The (110) surface of Ti2MoAu (Fm-3m) (4.5 Å film) was studied in r2SCAN+SOC, where its D(E) averaged from about 0.2 eV below to about 0.2 eV above EF equals 0.970 states/eV per atom.
A (111) slab of Tl₃Sr (thickness ~8 Å, Ca replacing the outermost Sr atoms) was studied in GGA-PBEsol (remark: doubtful: the k-mesh, or the interpolation on it, may be too coarse), where its D(E) averaged from about 0.2 eV below to about 0.2 eV above EF equals 0.762 states/eV per atom.
Within r2SCAN meta-GGA, a (100)-oriented Pt₂HfScSr surface (I4̄m2) (4.5-Å-thick slab) is found to have a D(E) averaged from about 0.2 eV below to about 0.2 eV above EF of 1.005 states/eV per atom.
Within GGA-PBEsol, a (112̄0)-oriented Ga₂Au₂HfBa surface (P6̄m2) (6.7-Å-thick slab) is found to have a D(E) averaged from about 0.2 eV below to about 0.2 eV above EF of 0.615 states/eV per atom.
The (10-11) surface of Ta12Cr (R-3m) (13.8 Å film) was studied in r2SCAN+SOC, where its D(E) averaged from about 0.2 eV below to about 0.2 eV above EF equals 0.936 states/eV per atom.
NbTaTi₂C₃ (R3m) was studied in r2SCAN meta-GGA, where its D(E) averaged from about 0.2 eV below to about 0.2 eV above EF equals 0.527 states/eV per atom.
a (100)-oriented FeVTa₆ surface (I4/mmm) (4.5-Å-thick slab) was studied in HSE06 hybrid DFT, where its D(E) averaged from about 0.2 eV below to about 0.2 eV above EF equals 1.060 states/eV per atom.
Within r2SCAN meta-GGA, a (110) slab of InZnLaCa (thickness ~8 Å, Ba replacing the outermost Ca atoms) (remark: doubtful) is found to have a D(E) averaged from about 0.2 eV below to about 0.2 eV above EF of 0.556 states/eV per atom.
Mg7In2 (P-31m) was studied in WC (remark: doubtful), where its D(E) averaged from about 0.2 eV below to about 0.2 eV above EF equals 0.323 states/eV per atom.
Within r2SCAN+SOC, a (112̄0)-oriented Al₄CuAg₂Ir surface (P3m1) (8.4-Å-thick slab) (remark: doubtful: the cells may differ in a second way, such as a distortion that only some of them made, so their differences needn't come from the stated change) is found to have a D(E) averaged from about 0.2 eV below to about 0.2 eV above EF of 0.317 states/eV per atom.
Within rVV10, a two-dimensional crystal of AlInTe₃ (R3m) (layer count 2) is found to have a D(E) averaged from about 0.2 eV below to about 0.2 eV above EF of 0.397 states/eV per atom.
The (110) surface of LaYRuPd (F-43m) (9.9 Å film) was studied in vdW-DF3-opt1, where its D(E) averaged from about 0.2 eV below to about 0.2 eV above EF equals 0.643 states/eV per atom.
Hf2C (R-3m) was studied in WC, where its D(E) averaged from about 0.2 eV below to about 0.2 eV above EF equals 0.569 states/eV per atom and its Fermi-surface average of vF equals 3.869 10⁵ m/s.
a (100)-oriented NiCaCN surface (P4/nmm) (8.6-Å-thick slab) was studied in r2SCAN+rVV10, where its D(E) averaged from about 0.2 eV below to about 0.2 eV above EF equals 0.428 states/eV per atom.
Within WC, a (110)-oriented SnAu surface (Pnma) (9.9-Å-thick slab) (remark: doubtful) is found to have a D(E) averaged from about 0.2 eV below to about 0.2 eV above EF of 0.388 states/eV per atom.
a (110)-oriented AlAu₂ surface (Fm3̄m) (4.2-Å-thick slab) was studied in rev-vdW-DF2, where its D(E) averaged from about 0.2 eV below to about 0.2 eV above EF equals 0.324 states/eV per atom.
Within vdW-DF-cx, TiNbPdZn (P4mm) is found to have a D(E) averaged from about 0.2 eV below to about 0.2 eV above EF of 0.885 states/eV per atom and a Fermi-surface average of vF of 2.430 10⁵ m/s.
A (001) slab of ZrMg (~10 Å slab cut parallel to {100} of the cubic parent structure, with Ag occupying the outermost Mg sites) was studied in HSE06 hybrid DFT (remark: doubtful), where its D(E) averaged from about 0.2 eV below to about 0.2 eV above EF equals 0.525 states/eV per atom.
Within GGA-PBEsol, a (112̄0)-oriented Al₃CuCo surface (R3m) (8.2-Å-thick slab) is found to have a D(E) averaged from about 0.2 eV below to about 0.2 eV above EF of 0.641 states/eV per atom, a spin polarization near EF of -35.66 % and a maximum site-projected spin moment of 1.473 Bohr magnetons.
Within GGA-PBEsol, a (110) slab of AlGaGe (film thickness ~11 Å, plane indexed on the ordered lattice, In replacing the outermost Al atoms) is found to have a D(E) averaged from about 0.2 eV below to about 0.2 eV above EF of 0.423 states/eV per atom.
Within DFT-LDA, Cu₂Si (P6̄2m) is found to have a D(E) averaged from about 0.2 eV below to about 0.2 eV above EF of 0.234 states/eV per atom.
a (001)-oriented Ag₂Ca₃Ba₂ surface (C2/m) (8.8-Å-thick slab) was studied in GGA-PBEsol, where its D(E) averaged from about 0.2 eV below to about 0.2 eV above EF equals 0.847 states/eV per atom.
a (100)-oriented Pd₈W surface (I4/mmm) (8.2-Å-thick slab) was studied in r2SCAN meta-GGA, where its D(E) averaged from about 0.2 eV below to about 0.2 eV above EF equals 1.041 states/eV per atom.
Cu2Ni3Sn2 (Cm) was studied in r2SCAN meta-GGA, where its D(E) averaged from about 0.2 eV below to about 0.2 eV above EF equals 0.614 states/eV per atom.
Within vdW-DF3-opt2, Ru₂CaGeAs (I4mm) is found to have a D(E) averaged from about 0.2 eV below to about 0.2 eV above EF of 0.544 states/eV per atom.
Within HSE06 hybrid DFT, a (001) slab of In₅Ir₂ (thickness ~11 Å, Zn replacing the outermost In atoms) is found to have a D(E) averaged from about 0.2 eV below to about 0.2 eV above EF of 0.234 states/eV per atom.
Al₂VTi (P4/mmm) was studied in HSEsol, where its D(E) averaged from about 0.2 eV below to about 0.2 eV above EF equals 0.428 states/eV per atom and its Fermi-surface average of vF equals 4.730 10⁵ m/s.
a (010)-oriented Sc₃AsTe₂ surface (C2/c) (6.0-Å-thick slab) was studied in r2SCAN meta-GGA, where its D(E) averaged from about 0.2 eV below to about 0.2 eV above EF equals 0.537 states/eV per atom.
Within MS-PBEl, HfGe (Cmcm) is found to have a D(E) averaged from about 0.2 eV below to about 0.2 eV above EF of 0.326 states/eV per atom and a Fermi-surface average of vF of 4.682 10⁵ m/s.
Within r2SCAN+D3(BJ), a (001)-oriented CuZr₈ surface (I4/mmm) (8.4-Å-thick slab) is found to have a D(E) averaged from about 0.2 eV below to about 0.2 eV above EF of 0.968 states/eV per atom.
Within LDA (VWN), Ta₂BSe₂ (R3̄m) is found to have a D(E) averaged from about 0.2 eV below to about 0.2 eV above EF of 0.353 states/eV per atom.
Within r2SCAN meta-GGA, the (110) surface of RhNiCu4 (P4/mmm) (5.4 Å film) (remark: doubtful) is found to have a D(E) averaged from about 0.2 eV below to about 0.2 eV above EF of 0.780 states/eV per atom.